Calculated properties

Within B3LYP-D4/C-PCM, the reaction of the SiGe model cluster Si(GeH3)3-GeH3 with HF2⁻ and NH4⁺ in water that breaks the Si–Ge bond (3 further explicit waters, etchant at 1 mol/L, its parts already together, direct path with no adduct) (remark: this method missed its lab check; ωB97M-V's barriers for Ge and SiGe are far above those from measured etch rates) is found to have a Gibbs energy change at 25 °C on going from the structure at the foot of the ωB97M-V barrier to the one at its top of 133.9 kJ mol⁻¹.
Within HSE06, interstitial In near the interface of amorphous Al2O3 on amorphous InGaZn4O7 (0.7 Å into the amorphous InGaZn4O7 from interface 2, bonded to 5 O at charge +3, bonded to 5 O at charge +1) (remark: one site in one model; includes a wider rearrangement of the stack; the defect moves or rebonds away from this site; not converged with the cell's size; this method missed its lab check) is found to have a defect effective U parameter centered on charge state +2 of -0.50 eV.
Within RPBE ΔSCF on r2SCAN+rVV10 geometries, an O atom (bonded to C, and to Pt of the surface; accepting an H bond from O) of intact adsorbed acetylacetone (enol) on bare Pt(111) (coverage 0.94 per nm²) (remark: its lab check passed, but had no case like this) is found to have an O 1s BE (vs. EF, one-point calibration to experiment) of 530.27 eV.
Within LAK on r2SCAN geometries, an In atom (bonded to 5 O; 2.85 Å from the defect) at interstitial H (charge -1; as H on metal; nearest metals In at 2.0 Å, In at 2.1 Å, In at 2.8 Å, In at 3.0 Å and Zn at 3.0 Å) in non-crystalline In-Zn oxide of metal composition In:Zn = 2:1 (remark: such values missed their lab check, which had only other elements; a learned potential made the glass; usually not the lowest form at this charge; includes a lasting rearrangement of the glass) is found to have a ¹¹⁵In quadrupolar coupling constant C_Q of 154 MHz.
Barium at the hafnium position paired with tantalum at the hafnium position in monoclinic HfO2 in P21/c, monoclinic (in its lowest form at each charge) was studied in HSE06 (remark: the spin is unsure; the pair may not be bound; the supercell may bias an open shell's anisotropy; not checked against measurements), where its formation energy relative to the unstrained crystal at -1.5% hydrostatic volume strain, charge -3, Fermi energy at the valence band edge equals 418 meV, its formation energy relative to the unstrained crystal at +1.5% hydrostatic volume strain, charge -3, Fermi energy at the valence band edge equals -417 meV, its formation enthalpy change of the defect in charge state -3 with +2% equibiaxial strain in the (001) plane, Fermi energy at the valence-band edge equals -922 meV, its formation energy relative to the unstrained crystal at -1% strain under [100] uniaxial stress, charge -3, Fermi energy at the valence band edge equals 240 meV and its formation energy relative to the unstrained crystal at +1% strain under [100] uniaxial stress, charge -3, Fermi energy at the valence band edge equals -252 meV.
Within r2SCAN on r2SCAN+rVV10 geometries, a surface O atom (bonded to Si, and to Y of the adsorbate; 0.3 Å below the adsorbate-free surface's top heavy atom) beside the adsorbed product of the step O-Y(C5H5)2* + O3 → O-Y(C5H5)(C5H5O3)* (earlier: YCp3 binds at O-H and loses Cp as CpH) on α-cristobalite SiO2(101) slab with single (Q3) silanols at a coverage of 4.9 nm⁻² (coverage 0.61 per nm²) (remark: the product may have lower forms) is found to have an O Bader charge (ground state) of -1.55 e and an O Bader charge (core-hole state, incl. hole charge) of -0.87 e.
O_i in a melt-quenched a-InGaZnO4 model, dT/dt = -270 K/ps during the quench (at a site where it rests at charge 0 as a peroxide ion, with O bonded to Zn at 2.00 Å, In at 2.09 Å, and O bonded to In at 2.12 Å, Zn at 2.27 Å, Zn at 2.32 Å) was studied in HSE06 (relaxed in HSE06) (remark: a learned potential made the glass; not checked against measurements, and a related check on crystals missed; one site in one model; includes a lasting rearrangement of the glass), where its U_eff equals 0.28 eV.
gaseous Mg(OH)(hfac) (name: (hexafluoroacetylacetonato)(hydroxo)magnesium) was studied in B2GP-PLYP-D3(BJ)//ωB97X-D3(BJ) (remark: not checked against measurements), where its vertical IP equals 10.43 eV, its adiabatic ionization energy equals 9.94 eV, its vertical electron affinity equals 1.32 eV, its adiabatic electron affinity (EA_a) equals 1.89 eV and its vertical detachment energy of the anion equals 2.32 eV.
Within PBEsol on HSE06 geometries, titanium at the zirconium position paired with the oxygen self-interstitial in m-O2Zr (charge -1, spin 1/2, about C1 symmetry, nucleus: Zr with 8 O at 2.07 to 2.35 Å, 2.13 Å from the atom with the most spin) (remark: this charge is never the stable one; the isotropic part is numerically unsure by about 3 MHz; the isotropic part lacks core polarization) is found to have an isotropic ⁹¹Zr HFCC of 12.8 MHz.
The Pt_Ni–N_Ni pair (with N off-center) in orthorhombic NiSi in Pnma, orthorhombic (MnP type structure, 96-site supercell) was studied in r²SCAN, where its Pt–N distance in the lowest-energy configuration found equals 3.44 Å.
PF* + * → F* + P* on Al-terminated Ni2Al3(10-11), with * a surface site was studied in harmonic transition-state theory on optB88-vdW//rev-vdW-DF2 (remark: the same calculation in rev-vdW-DF2 missed its lab check on barriers), where its log10 of the rate constant of the forward reaction in s⁻¹ at 200 °C equals 9.0, its log10 of the rate constant of the forward reaction in s⁻¹ at 300 °C equals 9.7, its log10 of the rate constant of the forward reaction in s⁻¹ at 400 °C equals 10.1 and its log10 kb (s⁻¹ per site, unit coverages) at 300 °C equals -11.2.
an added bromine atom in amorphous W2N (mean over cells) was studied in r²SCAN (remark: not checked against measurements; the glass itself settled at a saddle, which makes this unsure; an unconverged hop may be higher; leaves out a cell with no converged saddle; a learned potential made the glass), where its quantum zero-point correction to the permeation activation energy from molecular Br2 gas equals 0.03 eV.
nickel interstitial in amorphous MgAl2O4 (Fermi level at mid-gap) was studied in DD-PBE0 on r2SCAN geometries (remark: not checked against measurements; a learned potential made the glass), where its q of the most stable charge state equals 2 e.
perovskite CaTiO3 with 4 Ca replaced by La and 4 Ti by Sc in a supercell of 8 formula units (one quasi-random cell, stress-free, space group P1, pseudocubic axes a ≤ b ≤ c) was studied in PBEsol (remark: the same calculation in PBEsol on the r2SCAN+rVV10 structure missed its lab check), where its a-axis high-frequency permittivity ε∞ equals 5.37, its b-axis optical permittivity equals 5.44 and its electronic (ion-clamped) permittivity along c equals 5.40.
Within ωB97M-V//ωB97X-D3(BJ), the gas-phase ion-pair formation e⁻ + AsMe2(NHtBu) → AsMe2⁻ + NHtBu⁺ (rearranged) + e⁻ (remark: not checked against measurements) is found to have a thermochemical onset at 0 K of 6.99 eV.
Within r²SCAN, (001) cleavage with Fe replacing Mo atoms at the fracture plane in tetragonal MoSi2 in I4/mmm, tetragonal (C11b structure, 2.44 Fe per nm² or 1 per 4 primitive cells of the plane, neutral cell, cut between atomic planes 1.33 Å apart, with Si outermost on both sides, with Fe on the relaxed surface after cleaving) is found to have a Fe Bader charge of -0.34 e, a shortest Fe-Si interatomic distance of 2.308 Å, a Fe height above the topmost host atom of -1.49 Å and a Fe site moment, m(Fe) of 1.42 μB.
Within r²SCAN, an ordered alloy with W on 1 of 16 Ru sites in Ru in P63/mmc (neutral Ru15W cell of symmetry P-6m2, in tension along [0001], other stresses relaxed) is found to have a transverse strain along [2-1-10] at 1% tensile strain of -0.2 %, a transverse strain along [2-1-10] at 2.5% tensile strain of -0.5 %, a transverse strain along [2-1-10] at 5% tensile strain of -1.0 %, a transverse strain along [2-1-10] at 7.5% tensile strain of -1.4 %, a transverse strain along [2-1-10] at 10% tensile strain of -1.7 % and a transverse strain along [2-1-10] at 11.2% tensile strain of -1.9 %.
Within HSE06 on r2SCAN geometries, an O atom (bonded to 2 In and 1 Ga; 2.60 Å from the defect) at interstitial H (charge -1; as a hydroxyl; nearest metals Ga at 2.4 Å, Ga at 2.5 Å, In at 2.5 Å, Ga at 3.3 Å and Ga at 3.5 Å) in amorphous mixed oxide of indium, gallium and zinc in the atomic proportions 1:4:1 (remark: such values missed their lab check; a learned potential made the glass; the structure isn't a minimum in HSE06; metals trap two of the electrons, and in HSE06 such forms are almost never as stable as charge +1; includes a lasting rearrangement of the glass) is found to have an electric quadrupole coupling constant C_Q of the O-17 nucleus of 5.68 MHz.
Within PBE0-D3(BJ)//ωB97X-D3(BJ), the reactant-side minimum of the gas-phase abstraction Al(N(CH3)2)3 + Cl = Al(CH3NCH2)(N(CH3)2)2 + HCl (doublet) (remark: not checked against measurements) is found to have an enthalpy relative to the separated reactants at 298 K of -284.0 kJ mol⁻¹.
O diffusion along the Σ9 (114)[1-10] symmetric tilt grain boundary in fcc Cu was studied in RPBE (remark: the same calculation in r2SCAN missed its lab check), where its interstitial O migration energy along [1-10] equals 0.37 eV and its interstitial O migration energy along [22-1] equals 0.90 eV.
Within RPBE, the Σ3 (111)[1-10] STGB in fcc Au (pulled along its normal at 0 K with the lateral lattice held, 12-site bicrystal 2.9 Å across at its narrowest with boundaries 14 Å apart, 450 eV cutoff) (remark: not checked against measurements; usually a few % past an instability) is found to have a σ_ideal (peak normal tensile stress) of 9.7 GPa.
Randomly placed Cl atoms on Al sites in CuAl2 in I4/mcm (6.2 per 100 lattice sites, or 9% of the Al sites) was studied in LDA on PBEsol geometries (remark: the lattice partly rebuilt itself on relaxing), where its N(EF) equals 0.31 states/(eV atom).
the reaction Ti(N(CH3)2)2Cl2* + SiH3* → Ti(N(CH3)2)2Cl* + SiH3Cl* on Si/Ti-terminated C54-TiSi2(131) (axes a < b < c) was studied in rev-vdW-DF2 (remark: this method puts whole depositions too far uphill), where its energy change of the surface reaction, each species adsorbed on its own equals 0.21 eV.
Within r²SCAN, F on S's site next to Nb on Mo's site in 2H-MoS2 in P63/mmc (2H polytype, at the measured lattice, charge 0) is found to have a Bader charge on a single Mo atom at 4.1 Å from the defect centre of 1.24 e, a q_Bader(S) averaged over 2 atoms 4.1 Å from the defect center of -0.63 e and a Bader charge on a single S atom at 4.5 Å from the defect centre of -0.61 e.
Within transition-state theory with Eckart tunneling on PBE0-D3(BJ)//ωB97X-D3(BJ), the gas-phase reaction between TaCl5 and GeH3 yielding TaCl4 and GeH3Cl by abstraction (remark: not checked against measurements; overstated, as the saddle lies below the reactants; strong spin-orbit coupling is left out) is found to have a log₁₀[k∞(100 °C)/(cm³ molec⁻¹ s⁻¹)] of -10.0, a log₁₀[k∞(200 °C)/(cm³ molec⁻¹ s⁻¹)] of -10.7, a log₁₀[k∞(300 °C)/(cm³ molec⁻¹ s⁻¹)] of -11.1 and a log₁₀[k∞(400 °C)/(cm³ molec⁻¹ s⁻¹)] of -11.5.
A Ga atom (bonded to 4 O; 3.21 Å from the defect) at an O vacancy holding two H (charge 0; as two H on metals; the missing O was bonded to 1 Ga and 3 Zn; nearest metals Zn at 2.0 Å, Ga at 2.2 Å, Zn at 2.3 Å, Zn at 2.3 Å and Ga at 3.3 Å) in amorphous Ga-Zn oxide (Ga:Zn = 1:2) was studied in r²SCAN (remark: not checked against measurements; a learned potential made the glass; with the core hole its sign may differ), where its initial-state gallium 1s core-electron binding energy minus its mean value in the film without defects equals -0.17 eV and its initial-state Ga 1s core-level binding energy shift relative to the same atom in the defect-free structure equals -0.20 eV.
Carbon at the oxygen position paired with fluorine at the oxygen position in HfO4Zr in Pc, monoclinic (polar orthorhombic phase, Hf and Zr in alternate (001) planes, charge -2, spin 1/2, on the O site with 1 Hf and 2 Zr at a mean 2.11 Å and the O site with 2 Hf and 2 Zr at a mean 2.19 Å, about C1 symmetry, nucleus: Zr with 6 O at 2.11 to 2.43 Å and 1 F at 2.14 Å, with the most spin) was studied in HSE06 (remark: hardly checked against measurements for such a metal; much of the isotropic part may be the PAW potential's error; the isotropic part is numerically unsure by about 3 MHz; the orbital term is left out, and may be large; the isotropic part lacks core polarization), where its smallest-magnitude principal value of the ⁹¹Zr hyperfine tensor equals 56.2 MHz, its intermediate-magnitude principal value of the ⁹¹Zr hyperfine tensor equals 83.0 MHz and its A(⁹¹Zr) principal value (largest in magnitude) equals 105 MHz.
diffusion of the pair of substitutional Al and a vacancy on Ti sites along the Σ11 (113)[1-10] symmetric tilt grain boundary in rock-salt TiN was studied in RPBE (remark: not checked against measurements), where its [33-2] migration barrier equals 2.83 eV.
Within DD-PBE0 on HSE06 geometries, osmium at the germanium position in rutile GeO2 (charge +1, spin 3/2, about D2h symmetry, nucleus: Ge with 6 O at 1.84 to 1.91 Å, 2.94 Å from the atom with the most spin, mean of 2 alike) (remark: the ground state is unsure) is found to have a ⁷³Ge NQCC (eQV_zz/h) of 14.6 MHz and a spin density integrated over the atom's Voronoi cell of 0.014 electrons.
Beryllium at the aluminum position paired with zirconium at the aluminum position in AlN (charge +1, spin 1/2, about C1 symmetry, nucleus: N with 4 Al at 1.89 to 1.90 Å, 2.88 Å from the atom with the most spin) was studied in DD-PBE0 on HSE06 geometries, where its a_iso(¹⁴N) equals 3.69 MHz, its ¹⁴N anisotropic hyperfine constant b (A∥ = a + 2b) equals 2.65 MHz, its ¹⁴N nuclear quadrupole coupling constant equals 0.23 MHz and its spin density integrated over the atom's Voronoi cell equals 0.046 electrons.
Within rev-vdW-DF2, the sublimation 1/4 K4(OSiMe3)4(s) → KC3H9OSi(g) (molecular crystal, space group F-43c, 2 formula units per primitive cell) (remark: this method missed its lab check on differences between like compounds; this functional's sublimation energies depend on the pseudopotentials) is found to have an electronic energy change on sublimation (no vibrational terms) of 186.6 kJ mol⁻¹ and a heat of sublimation at 298 K of 181.1 kJ mol⁻¹.
Within RPBE, ordered Zn-for-W substitution (1 per 16 W sites) in W in Im-3m, cubic (neutral W15Zn cell of symmetry Pm-3m, in tension along [100], other stresses relaxed) is found to have a true tensile stress at 1% strain of 3.30 GPa, a true tensile stress at 2.5% strain of 7.78 GPa, a true tensile stress at 5% strain of 14.1 GPa, a true tensile stress at 7.5% strain of 18.6 GPa, a true tensile stress at 10% strain of 21.0 GPa and a true tensile stress at 12.5% strain of 21.8 GPa.